Simulation summary

compound	case	functional	remark	frequency of the highest harmonic H mode [cm-1]	Bader net charge on hydrogen [e]
single H substituting for one O in amorphous In–Zn oxide of composition In:Zn = 1:5	charge +1, H coordinated by 2 Zn (1.66 Å, 1.81 Å), nearest-neighbour O of H at 2.73 Å	r²SCAN	a learned potential made the glass; this method's wavenumbers just missed their lab check	1448	-0.45
an O vacancy holding one H in amorphous In-Ga-Zn oxide (In:Ga:Zn = 4:1:1)	charge +1, with H bonded to In at 1.79 Å, In at 2.39 Å, and 2.62 Å from the nearest O	r²SCAN	a learned potential made the glass; this method's wavenumbers just missed their lab check	1565	-0.44
H_O (one H on an O site) in amorphous In-Ga-Zn oxide with In:Ga:Zn = 1:3:2	H bound to Ga/Zn at 1.70/1.85 Å, q = -1, no O closer to H than the one at 2.45 Å	r²SCAN	a learned potential made the glass; this method's wavenumbers just missed their lab check	1401	-0.49
O vacancy occupied by a single H atom in a-InGaZnO4	+1 charge state, H coordinated to one In (1.87 Å) and two Zn (1.88, 2.23 Å), nearest O 2.46 Å from H	r²SCAN	a learned potential made the glass; this method's wavenumbers just missed their lab check	1392	-0.45
interstitial H in amorphous Ga-Zn oxide (Ga:Zn = 1:5)	charge -1, with H bonded to Ga at 1.61 Å, Zn at 1.96 Å, and 2.46 Å from the nearest O	r²SCAN	a learned potential made the glass; this method's wavenumbers just missed their lab check	1710	-0.45
H interstitial in amorphous Ga-Zn-O (Ga:Zn = 1:2)	H sitting 1.56 Å from the Ga it is bonded to, first O neighbour of H at 2.58 Å, defect in the -1 charge state	r²SCAN	a learned potential made the glass; this method's wavenumbers just missed their lab check	1932	-0.40
single H substituting for one O in amorphous In–Ga oxide of composition In:Ga = 1:5	charge +1, H coordinated by 2 Ga (1.72 Å, 1.87 Å), nearest-neighbour O of H at 2.62 Å	r²SCAN	a learned potential made the glass; this method's wavenumbers just missed their lab check	1400	-0.50
H_O (one H on an O site) in amorphous In-Ga-Zn oxide with In:Ga:Zn = 2:1:1	H bound to In/Zn at 1.78/1.88 Å, q = -1, no O closer to H than the one at 2.52 Å	r²SCAN	a learned potential made the glass; this method's wavenumbers just missed their lab check	1551	-0.43
an O vacancy holding one H in amorphous In-Ga oxide (In:Ga = 1:2)	charge +1, with H bonded to Ga at 1.51 Å, and 2.10 Å from the nearest O	r²SCAN	a learned potential made the glass; this method's wavenumbers just missed their lab check	2143	-0.33
H_O (one H on an O site) in amorphous In-Ga-Zn oxide with In:Ga:Zn = 1:1:4	charge -1, H coordinated by 2 Zn (1.59 Å, 1.90 Å), nearest-neighbour O of H at 2.57 Å	r²SCAN	a learned potential made the glass; this method's wavenumbers just missed their lab check	1608	-0.43
single H substituting for one O in amorphous In–Zn oxide of composition In:Zn = 1:3	H bound to Zn/In at 1.69/1.87 Å, q = +1, no O closer to H than the one at 2.66 Å	r²SCAN	a learned potential made the glass; this method's wavenumbers just missed their lab check	1645	-0.46
H interstitial in amorphous Ga-Zn-O (Ga:Zn = 1:1)	H bound to Ga/Zn at 1.57/1.97 Å, q = -1, no O closer to H than the one at 2.40 Å	r²SCAN	a learned potential made the glass; this method's wavenumbers just missed their lab check	1906	-0.43
H_O (one H on an O site) in amorphous In-Ga-Zn oxide with In:Ga:Zn = 3:1:2	+1 charge state, H coordinated to one Zn (1.78 Å) and two In (1.96, 2.10 Å), nearest O 2.61 Å from H	r²SCAN	a learned potential made the glass; this method's wavenumbers just missed their lab check	1317	-0.47
interstitial H in a non-crystalline In-Ga-Zn mixed oxide (In:Ga:Zn = 5:1:6 by moles of metal)	charge -1, H coordinated by 2 Zn (1.60 Å, 1.71 Å), nearest-neighbour O of H at 2.40 Å	r²SCAN	a learned potential made the glass; this method's wavenumbers just missed their lab check	1665	-0.40
interstitial H in amorphous Ga2O3	charge -1, with H bonded to Ga at 1.55 Å, and 2.28 Å from the nearest O	r²SCAN	a learned potential made the glass; this method's wavenumbers just missed their lab check	2029	-0.45
single H substituting for one O in amorphous In–Zn oxide of composition In:Zn = 5:1	H bound to Zn/In at 1.64/1.91 Å, q = -1, no O closer to H than the one at 2.35 Å	r²SCAN	a learned potential made the glass; this method's wavenumbers just missed their lab check	1635	-0.44
interstitial H in amorphous In-Ga-Sn-Zn oxide (In:Ga:Sn:Zn = 2:1:1:2)	H bound to Ga/Sn at 1.59/1.91 Å, q = -1, no O closer to H than the one at 2.28 Å	r²SCAN	a learned potential made the glass; this method's wavenumbers just missed their lab check	2028	-0.48
interstitial H in amorphous In-Ga-Zn oxide (In:Ga:Zn = 1:4:1)	charge -1, with H bonded to Ga at 1.57 Å, and 2.34 Å from the nearest O	r²SCAN	a learned potential made the glass; this method's wavenumbers just missed their lab check	1854	-0.41
H interstitial in amorphous Ga-Zn-O (Ga:Zn = 5:1)	H sitting 1.56 Å from the Ga it is bonded to, first O neighbour of H at 2.35 Å, defect in the -1 charge state	r²SCAN	a learned potential made the glass; this method's wavenumbers just missed their lab check	1927	-0.40
an O vacancy holding one H in amorphous In-Hf oxide (In:Hf = 5:1)	charge +1, with H bonded to In at 2.05 Å, In at 2.11 Å, In at 2.30 Å, and 2.54 Å from the nearest O	r²SCAN	a learned potential made the glass; this method's wavenumbers just missed their lab check	1118	-0.53
interstitial H in a non-crystalline In-Ga-Zn mixed oxide (In:Ga:Zn = 2:1:3 by moles of metal)	H bound to Zn/In at 1.74/1.82 Å, q = -1, no O closer to H than the one at 2.49 Å	r²SCAN	a learned potential made the glass; this method's wavenumbers just missed their lab check	1707	-0.44
H interstitial in amorphous In-Ga-O (In:Ga = 3:1)	charge -1, H coordinated by 2 In (1.81 Å, 2.07 Å), nearest-neighbour O of H at 2.52 Å	r²SCAN	a learned potential made the glass; this method's wavenumbers just missed their lab check	1535	-0.43
single H substituting for one O in amorphous In–Ga oxide of composition In:Ga = 1:1	H bound to Ga/In at 1.64/2.09 Å, q = -1, no O closer to H than the one at 2.48 Å	r²SCAN	a learned potential made the glass; this method's wavenumbers just missed their lab check	1655	-0.49
H interstitial in amorphous Ga-Zn-O (Ga:Zn = 2:1)	H bound to Ga/Zn at 1.60/1.82 Å, q = -1, no O closer to H than the one at 2.41 Å	r²SCAN	a learned potential made the glass; this method's wavenumbers just missed their lab check	1746	-0.43
single H substituting for one O in amorphous In–Ga oxide of composition In:Ga = 2:1	charge +1, H coordinated by 2 In (1.82 Å, 2.22 Å), nearest-neighbour O of H at 2.64 Å	r²SCAN	a learned potential made the glass; this method's wavenumbers just missed their lab check	1439	-0.45
H_O (one H on an O site) in amorphous In-Ga-Zn oxide with In:Ga:Zn = 2:3:1	charge +1, H coordinated by 2 Zn (1.65 Å, 1.68 Å), nearest-neighbour O of H at 2.54 Å	r²SCAN	a learned potential made the glass; this method's wavenumbers just missed their lab check	1491	-0.45
H_O (one H on an O site) in amorphous In-Ga-Zn oxide with In:Ga:Zn = 2:1:2	H sitting 1.57 Å from the Ga it is bonded to, first O neighbour of H at 2.52 Å, defect in the +1 charge state	r²SCAN	a learned potential made the glass; this method's wavenumbers just missed their lab check	1873	-0.45
interstitial H in amorphous In-Ga-Zn oxide (In:Ga:Zn = 1:3:6)	charge -1, with H bonded to Ga at 1.57 Å, Ga at 1.78 Å, and 2.45 Å from the nearest O	r²SCAN	a learned potential made the glass; this method's wavenumbers just missed their lab check	2029	-0.45
an O vacancy holding one H in amorphous In2O3	charge +1, with H bonded to In at 1.80 Å, and 2.62 Å from the nearest O	r²SCAN	a learned potential made the glass; this method's wavenumbers just missed their lab check	1524	-0.45
H interstitial in amorphous In-Zn-O (In:Zn = 1:2)	H bound to Zn/In at 1.60/2.19 Å, q = -1, no O closer to H than the one at 2.52 Å	r²SCAN	a learned potential made the glass; this method's wavenumbers just missed their lab check	1627	-0.44
single H substituting for one O in amorphous In–Sn oxide of composition In:Sn = 9:1	charge -1, H coordinated by 2 In (1.93 Å, 2.10 Å), nearest-neighbour O of H at 2.57 Å	r²SCAN	a learned potential made the glass; this method's wavenumbers just missed their lab check	1132	-0.52
an O vacancy holding one H in amorphous In-Ga-Zn oxide (In:Ga:Zn = 3:2:1)	charge -1, with H bonded to Ga at 1.63 Å, Zn at 2.25 Å, In at 2.42 Å, and 2.46 Å from the nearest O	r²SCAN	a learned potential made the glass; this method's wavenumbers just missed their lab check	1585	-0.46